Calculated properties

Ga$_2$PtMn$_2$ [R$\bar{3}$m] was studied in r2SCAN+rVV10, where its cell volume per atom equals 14.4 Å3/atom.
V3Tc2F15 [P-1] was studied in r2SCAN+U, where its ρ equals 4.03 g/cm³, its signed distance to the hull of all other phases (positive above) equals 17 meV per atom and its density of states at the Fermi level equals 0.09 per eV per atom.
TiVNi [Cmcm] was studied in r2SCAN, where its net spin moment equals 0.36 Bohr magnetons per atom.
Within PBE, Ba2Eu2Sb2O [I4/mmm] is found to have a ρ of 6.18 g/cm³, a signed distance to the hull of all other phases (positive above) of -65 meV per atom, an atomization energy per atom of 3.94 eV/atom and a density of states at the Fermi level of 0.17 per eV per atom.
KCl$_3$ [P4/mmm] was studied in r2SCAN, where its ρ equals 1.63 g/cm³ and its atomization energy per atom equals 2.33 eV/atom.
Within PBE, KCs$_2$Cl [R$\bar{3}$m] is found to have a formation energy per atom of -0.96 eV/atom.
Sn$_2$InCsTe$_6$ [P1] was studied in r2SCAN+rVV10, where its formation energy per atom equals -0.48 eV/atom.
Within PBE, NbZrC$_2$ [R$\bar{3}$m] is found to have a cell volume per atom of 12.1 Å3/atom.
Within r2SCAN, Sr3BiI3 [Pm-3m] is found to have a net spin moment of 0.00 Bohr magnetons per atom.
HgNi [Pm$\bar{3}$m] was studied in PBEsol, where its formation energy per atom equals 0.12 eV/atom.
Within r2SCAN, ThCl$_2$F$_2$ [C2/m] is found to have a formation energy per atom of -3.47 eV/atom.
SrRuOF4 [C2/c] was studied in r2SCAN, where its ρ equals 4.23 g/cm³, its signed distance to the hull of all other phases (positive above) equals 66 meV per atom and its atomization energy per atom equals 4.80 eV/atom.
SrV2O6 [Pmn21] was studied in r2SCAN+rVV10, where its bulk modulus B equals 14 GPa.
Within r2SCAN, Ag$_3$K$_5$F$_{12}$ [P$\bar{1}$] (remark: the magnetic order is undecided) is found to have a largest atomic magnetic moment of 0.56 Bohr magnetons and an unsigned degree of spin polarisation at E$_F$ of 35 %.
Within HSE06+D3, alpha-MoCl$_3$ is found to have a net spin moment of 0.00 Bohr magnetons per atom.
SrCsI$_3$ [Cmcm] was studied in PBE, where its cell volume per atom equals 50.2 Å3/atom.